First-principles data

## Ru(0001) slab with an ordered (2×2) overlayer of O adatoms in threefold hcp positions (¼ monolayer), C atom (bonded to O and Ru of the surface) of reacted CF (split into CO (with O from the slab, on Ru) and F (on Ru)), coverage 0.99 × 10¹⁴ cm⁻²
RPBE ΔSCF on r2SCAN+rVV10 geometries results
remark: not checked against measurements; other products may be lower
core-level C 1s binding-energy shift (relative to C bonded to 4 H in gaseous CH4, after adding the adsorbate-free surface's work function): -0.38 eV

## bare non-crystalline Al2O3, C atom (bonded to 3 H and Al; one of 2 alike) of intact adsorbed AlMe2Cl, coverage 0.90 × 10¹⁴ cm⁻²
HSE06 ΔSCF on r2SCAN+rVV10 geometries results
remark: not checked against measurements; one small patch, and a learned potential made the glass; at best metastable, as a reacted form is lower
core-level C 1s binding-energy shift (relative to C bonded to 3 H and Al in gaseous AlMe2Cl): -1.04 eV

## a-SiO2 functionalized with OH at 4.1 groups/nm², C atom (bonded to 3 H and O; one of 4 alike) of intact adsorbed Hf(OMe)4, coverage 0.69 × 10¹⁴ cm⁻²
HSE06 ΔSCF on r2SCAN+rVV10 geometries results
remark: not checked against measurements; one small patch, and a learned potential made the glass; the surface is metastable, as it has a lower form
core-level C 1s binding-energy shift (relative to C bonded to 3 H and O in gaseous Hf(OMe)4): -0.31 eV

## a-InGaZnO4 functionalized with OH at 6.9 groups/nm², C atom (bonded to 3 H and Al; C-Al 1.97 Å) of intact adsorbed AlMe2Cl, coverage 0.86 × 10¹⁴ cm⁻²
HSE06 ΔSCF on r2SCAN+rVV10 geometries results
remark: not checked against measurements; one small patch, and a learned potential made the glass; the surface is metastable, as it has a lower form; a bond of the surface opens
core-level C 1s binding-energy shift (relative to C bonded to 3 H and Al in gaseous AlMe2Cl): -1.53 eV

## adsorbate-free W (110) facet, C atom (bonded to 2 C, and to 3 W of the surface; one of 2 alike) of intact adsorbed 3-hexyne, coverage 0.88 × 10¹⁴ cm⁻²
RPBE ΔSCF on r2SCAN+rVV10 geometries results
remark: not checked against measurements
core-level C 1s binding-energy shift (relative to C bonded to 2 C in gaseous hexyne, after adding the adsorbate-free surface's work function): -0.92 eV

## nitrided SiO2 on the 4H-SiC{0001} faces, C atom (bonded to 1 H at 1.11 Å and 3 Si at 1.90 to 1.97 Å; bonded to the added H; 3.8 Å into the 4H-SiC from the interface at the Si face (0001) of 4H-SiC) at interstitial H (charge +1; 4.5 Å into the 4H-SiC from the interface at the Si face (0001) of 4H-SiC) in a stack
HSE06 ΔSCF results
remark: atoms' shifts narrowly missed their lab check; one small model of the interface
core-level C 1s binding-energy shift (relative to the mean line inside the 4H-SiC without the defect): 1.60 eV

## a-HfO2 functionalized with OH at 6.7 groups/nm², C atom (in C4H10Al; bonded to 2 H, C and Al; one of 2 alike) of the adsorbed product of the step O-H* + AlEt3 → O-AlEt2* + C2H6, coverage 0.84 × 10¹⁴ cm⁻²
r2SCAN ΔSCF on r2SCAN+rVV10 geometries results
remark: not checked against measurements; one small patch, and a learned potential made the glass; the product may have lower forms
core-level C 1s binding-energy shift (relative to C bonded to 2 H, C and Al in gaseous AlEt3): -1.82 eV
initial-state part of the C 1s shift (relative to C bonded to 2 H, C and Al in gaseous AlEt3): -1.12 eV
final-state (screening) part of the C 1s shift (relative to C bonded to 2 H, C and Al in gaseous AlEt3): -0.70 eV

## bare Ir(111), C atom (bonded to 3 C and Ru; one of 2 alike) of intact adsorbed Ru(EtCp)2, coverage 0.98 per nm²
PBEsol ΔSCF on r2SCAN+rVV10 geometries results
remark: not checked against measurements; partly dissociated, with a bond stretched by over 18%; at best metastable, as a reacted form is lower; the hole is probably overscreened in this small cell; a charge-transfer final state, so the main line may lie higher
core-level C 1s binding-energy shift (relative to C bonded to 3 C and Ru in gaseous Ru(EtCp)2, after adding the adsorbate-free surface's work function): 0.92 eV

## bare Mo(110), C atom (in C2H6N; bonded to 3 H and N; one of 2 alike) of the adsorbed product of the step Ta(NMe2)5 → Ta(NMe2)4* + NMe2*, coverage 0.89 per nm²
RPBE ΔSCF on r2SCAN+rVV10 geometries results
remark: not checked against measurements; the product may have lower forms
core-level C 1s binding-energy shift (relative to C bonded to 3 H and N in gaseous Ta(NMe2)5, after adding the adsorbate-free surface's work function): -0.53 eV

## adsorbate-free Rh (111) facet, C atom (in C2H6N; bonded to 3 H and N; one of 2 alike) of the adsorbed product of the step Hf(NMe2)4 → Hf(NMe2)3* + NMe2*, coverage 1.01 × 10¹⁴ cm⁻²
PBEsol ΔSCF on r2SCAN+rVV10 geometries results
remark: not checked against measurements; the product may have lower forms
core-level C 1s binding-energy shift (relative to C bonded to 3 H and N in gaseous Hf(NMe2)4, after adding the adsorbate-free surface's work function): -0.57 eV

## adsorbate-free Co (0001) facet, C atom (bonded to 3 H and O) of intact adsorbed MeOH, coverage 1.19 × 10¹⁴ cm⁻²
RPBE ΔSCF on r2SCAN+rVV10 geometries results
remark: not checked against measurements
core-level C 1s binding-energy shift (relative to C bonded to 3 H and O in gaseous MeOH, after adding the adsorbate-free surface's work function): -1.33 eV

## C (Fd-3m), B on C's site next to N on C's site, charge 0, atom: C with 3 C at 1.53 to 1.54 Å and 1 B at 1.57 Å, 1.6 Å from the defect
PBEsol ΔSCF on r2SCAN geometries results
remark: such values missed their lab check
core-level C 1s binding-energy shift (relative to the perfect crystal): -1.21 eV

## clean C54-TiSi2(001), C atom (bonded to H, 2 C and Ru, and to Ti of the surface; C-C 1.49 Å, C-Ru 2.23 Å, C-surface Ti 2.39 Å) of intact adsorbed RuCp2, coverage 0.64 × 10¹⁴ cm⁻²
PBEsol ΔSCF on r2SCAN+rVV10 geometries results
remark: not checked against measurements; the thin slab distorts; the surface is metastable, as it has a lower form; partly dissociated, with a bond stretched by over 18%
core-level C 1s binding-energy shift (relative to C bonded to H, 2 C and Ru in gaseous RuCp2, after adding the adsorbate-free surface's work function): -1.80 eV

## (0001) face of beta-Si3N4 bearing 6.0 NH2 and 6.0 NH species per square nanometre, C atom (in CH3; bonded to 3 H, and to N of the surface) of reacted CH2 (turned into CH3 (with H from the slab, on N)), coverage 0.67 × 10¹⁴ cm⁻²
HSE06 ΔSCF on r2SCAN+rVV10 geometries results
remark: not checked against measurements; other products may be lower
core-level C 1s binding-energy shift (relative to C bonded to 4 H in gaseous CH4): -0.98 eV

## clean Si(100)-p(2×2) surface with asymmetric dimers, C atom (bonded to 3 H and N) of intact adsorbed MeNH2, coverage 0.85 × 10¹⁴ cm⁻²
PBEsol ΔSCF on r2SCAN+rVV10 geometries results
remark: not checked against measurements
core-level C 1s binding-energy shift (relative to C bonded to 3 H and N in gaseous MeNH2): -0.06 eV

## pristine TiN(100), C atom (bonded to H, 2 C and Pt) of intact adsorbed Pt(MeCp)Me3, coverage 0.86 × 10¹⁴ cm⁻²
PBEsol ΔSCF on r2SCAN+rVV10 geometries results
remark: not checked against measurements; partly dissociated, with a bond stretched by over 18%
core-level C 1s binding-energy shift (relative to C bonded to H, 2 C and Pt in gaseous Pt(MeCp)Me3, 1.41, 1.43 and 2.33 Å from its heavy neighbours, after adding the adsorbate-free surface's work function): -2.99 eV

## pristine AlN(10-10), C atom (bonded to 3 H and C; one of 2 alike) of intact adsorbed iPrOH, coverage 1.08 × 10¹⁴ cm⁻²
PBEsol ΔSCF on r2SCAN+rVV10 geometries results
remark: not checked against measurements; at best metastable, as a reacted form is lower
core-level C 1s binding-energy shift (relative to C bonded to 3 H and C in gaseous iPrOH): -0.26 eV

## clean Ge(100)-p(2×2) surface with asymmetric dimers, C atom (in CO; bonded to O, and to Ge of the surface) of reacted Mo(CO)6 (split into C5MoO5 (on Ge) and CO (on Ge)), coverage 0.78 × 10¹⁴ cm⁻²
HSE06 ΔSCF on r2SCAN+rVV10 geometries results
remark: not checked against measurements; other products may be lower; less sure, as electrons probably drifted into a level that the hole pulls down
core-level C 1s binding-energy shift (relative to C bonded to O and Mo in gaseous hexacarbonylmolybdenum): -1.75 eV

## 4H-SiC (P63mc), Si on C's site next to interstitial C, 4H polytype, charge 0, on the C site with 4 Si at 1.89 Å, atom: C with 4 Si at 1.90 to 1.92 Å, 3.3 Å from the defect
PBEsol ΔSCF on r2SCAN geometries results
remark: such values missed their lab check
core-level C 1s binding-energy shift (relative to the same site in the perfect crystal): 0.26 eV
core-level C 1s binding-energy shift (relative to the mean over C's sites in the perfect crystal): 0.29 eV

## bare NiSi(010), in the setting Pnma, whose b is the shortest axis, C atom (bonded to 3 C) of intact adsorbed Pt(MeCp)Me3, coverage 0.89 per nm²
RPBE ΔSCF on r2SCAN+rVV10 geometries results
remark: not checked against measurements; the thin slab distorts; the surface is metastable, as it has a lower form; partly dissociated, with a bond stretched by over 18%; at best metastable, as a reacted form is lower
core-level C 1s binding-energy shift (relative to C bonded to 3 C and Pt in gaseous Pt(MeCp)Me3, after adding the adsorbate-free surface's work function): -1.52 eV

## bare CoSi2(111) slab whose topmost trilayer is Si–Co–Si, C atom (bonded to 3 H and C) of intact adsorbed EtOH, coverage 0.91 × 10¹⁴ cm⁻²
PBEsol ΔSCF on r2SCAN+rVV10 geometries results
remark: not checked against measurements; the hole is probably overscreened in this small cell
core-level C 1s binding-energy shift (relative to C bonded to 3 H and C in gaseous EtOH, after adding the adsorbate-free surface's work function): -0.04 eV

## hydroxylated m-ZrO2(-111) at a bridging OH coverage of 4.5 nm⁻², C atom (bonded to 3 H and O) of intact adsorbed MeOH, coverage 0.75 × 10¹⁴ cm⁻²
HSE06 ΔSCF on r2SCAN+rVV10 geometries results
remark: not checked against measurements; a bond of the surface opens
core-level C 1s binding-energy shift (relative to C bonded to 3 H and O in gaseous MeOH): -1.23 eV

## pristine NiAl(110), C atom (bonded to H, 2 C and Co; one of 5 alike) of intact adsorbed CoCp(CO)2, coverage 1.08 × 10¹⁴ cm⁻²
PBEsol ΔSCF on r2SCAN+rVV10 geometries results
remark: not checked against measurements
core-level C 1s binding-energy shift (relative to C bonded to H, 2 C and Co in gaseous CoCp(CO)2, after adding the adsorbate-free surface's work function): -1.73 eV